Computed values

| formula | space group | functional | remark | energy relative to the P21/c order [meV/atom] |
|---|---|---|---|---|
| SnGeSe2 | P21/m | r2SCAN0 | doubtful: it includes the strain energy of another functional's geometry | 9.843 |